First-principles data

r2SCAN+rVV10 run on cubic ScAl3(100)/orthorhombic Ba2PdF6(100) finished: shortest interatomic distance across the interface = 1.98 Å